PtNb2Se6 (C2/m), neutral Se vacancy (site 1 of 3), 27-atom cell; rMS-RPBEl; density of states within about 0.4 eV of the Fermi energy 0.310 states/eV per atom
AgSn4Sb5 (#139), silicon-for-tin substitution (site 2 of 2), 1/20 substitution; r²SCAN (remark: doubtful: the cells may differ in a second way, such as a distortion that only some of them made, so their differences needn't come from the stated change); density of states within about 0.4 eV of the Fermi energy 0.453 states/eV per atom
HfZrGa6 (#123), neutral gallium vacancy (next to 8 Ga and 4 Hf), 32-atom supercell; GGA-PBEsol; density of states within about 0.4 eV of the Fermi energy 0.346 states/eV per atom
Ru2CoNi2Al5 (#123), molybdenum-for-ruthenium substitution, 1/8 substitution; GGA-PBEsol (remark: doubtful: the cell isn't fully relaxed); density of states within about 0.4 eV of the Fermi energy 0.490 states/eV per atom; spin polarization near the Fermi level 3.69 %; total spin magnetic moment of the cell 1.861 μB; highest spin magnetic moment among all atomic sites 0.481 μB
Zr4PtCu (#123), neutral platinum antisite on the zirconium site (14-fold site), 24-atom supercell; optB88-vdW; density of states within about 0.4 eV of the Fermi energy 0.821 states/eV per atom
Ru5Pt4 (#139); r²SCAN; density of states within about 0.4 eV of the Fermi energy 0.911 states/eV per atom
L12 VIr3, niobium-for-vanadium substitution, 1/8 substitution; r²SCAN+SOC; density of states within about 0.4 eV of the Fermi energy 0.573 states/eV per atom
Zr2Ti2Fe2As3 (#38); DFT-LDA; density of states within about 0.4 eV of the Fermi energy 0.905 states/eV per atom
CaCuBi (P4/nmm); GGA-PBEsol; density of states within about 0.4 eV of the Fermi energy 0.169 states/eV per atom
La6IrTe2 (#157), neutral iridium antisite on the tellurium site, 27-atom supercell; r²SCAN+D3(BJ); density of states within about 0.4 eV of the Fermi energy 1.051 states/eV per atom
Pd18Tl2In25 (R3m), far pair; r²SCAN+SOC; density of states within about 0.4 eV of the Fermi energy 0.260 states/eV per atom
UNCl (P4/nmm); MVS (remark: doubtful); density of states within about 0.4 eV of the Fermi energy 0.542 states/eV per atom; spin polarization near the Fermi level 99.90 %